Computed values

| Crystal | Symmetry | System | Method | Result |
|---|---|---|---|---|
| rock-salt zirconium monophosphide | - | - | r2SCAN | modulus of rigidity (G) 84 GPa; elastic modulus 210 GPa |
| cadmium metaarsenate | P-31m | neutral missing oxygen atom (v(O)) | HSE06 | vacancy-induced change in total magnetic moment 0.00 μB |